Computed values

| Crystal | Symmetry | System | Functional | Result |
|---|---|---|---|---|
| Sn3 Ta5 | I4/mcm, tetragonal | - | PET-MAD-S 1.6 (machine-learned potential) | volume per atom 19.1 A^3/atom |
| bcc vanadium | - | +0.75% [111] uniaxial strain | HSE06 | density of states N(E) averaged over approximately E_F ± 0.2 eV 1.304 states/eV per atom; average Fermi velocity 5.278 10⁵ m/s; strain energy E_s -0.321 meV/atom; axial stress under uniaxial loading (tensile positive) -0.621 GPa |
| Ga1 Ni5 P1 | P4/mmm, tetragonal | +1.6% (100) biaxial strain | r2SCAN | volume per atom 11.4 A^3/atom |
| Al1 Mg5 Pt6 | Immm, orthorhombic | - | r2SCAN | elastic-constant Debye temperature T_D 332.7 K |